Calculated properties

| compound | space group | system | theory | remark | result |
|---|---|---|---|---|---|
| tetragonal LaCaON | P4/mmm, tetragonal | n-type carriers | HSE06+SOC | - | maximum PF/τ at room temperature 5.9 ×10¹⁰ W/(m K² s); maximum PF/τ at 600 K 21 ×10¹⁰ W/(m K² s); maximum PF/τ at 900 K 42 ×10¹⁰ W/(m K² s) |
| orthorhombic MgBa3GeN4 | Pnna, orthorhombic | - | DFT-r2SCAN | - | highest LO frequency of the IR-active modes 633 1/cm |
| hexagonal gallium(II) sulfide | - | - | r2SCAN+rVV10 | - | average linear thermal expansion coefficient at room temperature 9.3 10⁻⁶/K; average linear thermal expansion coefficient between 300 and 1000 K 10.0 10⁻⁶/K; full-QHA average linear expansion coefficient α at room temperature 10.0 10⁻⁶/K; Gruneisen constant at room temperature 0.42; thermal pressure coefficient γV at room temperature 0.72 MPa/K; volumetric expansion from zero-point vibrations relative to the static lattice 0.49 % of volume |
| vacancy-ordered double perovskite cesium hexachlorotellurate | - | - | r2SCAN and r2SCAN+rVV10 | - | low-frequency dielectric constant 6 |
| tetragonal TiAg4Te4 | I-42m, tetragonal | - | r2SCAN+rVV10 | - | 1D u_rms(Ag) at 0 K 0.052 Å; 1D u_rms(Ti) at 0 K 0.045 Å; 1D u_rms(Te) at 0 K 0.044 Å |
| monoclinic bismuth monosulfide | Cm, monoclinic | - | r2SCAN+rVV10 | - | E_form -0.3 eV per atom |
| trigonal MgBaO2 | P3_121, trigonal | - | DFT-r2SCAN | - | Ba c-axis RMS displacement at 298 K 0.088 Å; rms displacement of Ba perpendicular to c at 298 K 0.092 Å; Mg c-axis RMS displacement at 298 K 0.078 Å; rms displacement of Mg perpendicular to c at 298 K 0.078 Å; O c-axis RMS displacement at 298 K 0.100 Å; rms displacement of O perpendicular to c at 298 K 0.102 Å |
| tetragonal NbHfCrO6 | P4_2nm, tetragonal | temperature: 600 K | r2SCAN+U | - | median mean free path of heat-carrying phonons 21 nm; median heat-carrier speed 3.4 km s⁻¹; median lifetime of heat-carrying phonons 5.1 ps |
| orthorhombic GaBiSr2S5 | Cmc2_1, orthorhombic | temperature: 300 K | r2SCAN+rVV10 | - | lattice thermal conductivity κL of an individual 100 nm crystallite along the a axis 2.3 W/m-K; κL along b in a single 100 nm grain 0.73 W/m-K; lattice contribution to the thermal conductivity along c within one grain of size 100 nm 0.83 W/m-K |
| orthorhombic CaO3 | Aea2, orthorhombic | - | DFT-r2SCAN | - | high-frequency dielectric constant 3.01; lattice contribution to the static dielectric constant 5.79; RI 1.73; birefringence Δn 0.072; reflectance in the transparent region below the gap 0.072; high-frequency polarizability α∞ 4.61 Å³ per formula unit |
| α-silicon nitride | P31c, trigonal | - | DFT-r2SCAN | - | 1D u_rms(Si) at 0 K 0.038 Å; 1D u_rms(N) at 0 K 0.048 Å |
| vacancy-ordered double perovskite rubidium hexabromopalladate | - | - | DFT-HSE06 | - | high-frequency dielectric constant 4.38; RI 2.09; birefringence Δn 0.000; reflectance in the transparent region below the gap 0.125; high-frequency polarizability α∞ 34.6 Å³ per formula unit |
| trigonal V2Sr4O9 | P-3c1, trigonal | - | DFT-r2SCAN | - | isotropic average of the electronic dielectric tensor 4.28 |
| orthorhombic CdC2H3PO3·H2O | Pmn2_1, orthorhombic | - | r2SCAN+rVV10 and r2SCAN | - | vibrational frequency with the highest IR intensity 3518 1/cm; integrated molar absorption coefficient of the strongest IR band 1089 km/mol; ΣI_IR 6115 km/mol; highest LO frequency of the IR-active modes 3541 1/cm |
| triclinic PtS4F | P-1, triclinic | n-type carriers | r2SCAN+SOC | - | S (600 K, doping 1e+18 cm⁻³) -718 uV/K; S (600 K, doping 1e+19 cm⁻³) -520 uV/K; S (600 K, doping 1e+20 cm⁻³) -324 uV/K; S (600 K, doping 1e+21 cm⁻³) -147 uV/K |
| monoclinic BaPtS2O8 | C2/m, monoclinic | p-type conduction | r2SCAN+SOC | The holes are so heavy that they may hop rather than move in bands, which the calculation assumes | S (600 K, doping 1e+18 cm⁻³) 780 uV/K; S (600 K, doping 1e+19 cm⁻³) 582 uV/K; S (600 K, doping 1e+20 cm⁻³) 383 uV/K; S (600 K, doping 1e+21 cm⁻³) 180 uV/K |